Simulation summary

crystal	space group	theory	result
CeK2Se4Sr	P2/m	r2SCAN+rVV10 shifted to the HSE06 gap	index of refraction at 589 nm for light polarized 37° from the c-axis 2.34; nb(589 nm) 2.81; index of refraction at 589 nm along a principal axis tilted 19° from a 2.85
BCd2FO3	Pnma	r2SCAN shifted to the HSE06 gap	refractive index na at 589 nm 1.80; nb(589 nm) 1.74; refractive index n in the crystallographic c direction at λ = 589 nm 1.79
CdCsNpS3	Cmcm	r2SCAN+rVV10 shifted to the HSE06 gap	refractive index na at 589 nm 2.43; nb(589 nm) 2.17; refractive index n in the crystallographic c direction at λ = 589 nm 2.41
SmMo2O7F	P2/c	r2SCAN shifted to the HSE06 gap	index of refraction at 589 nm along a principal axis tilted 7° from a 2.02; nb(589 nm) 2.05; refractive index approximately perpendicular to (001) at a wavelength of 589 nm 2.05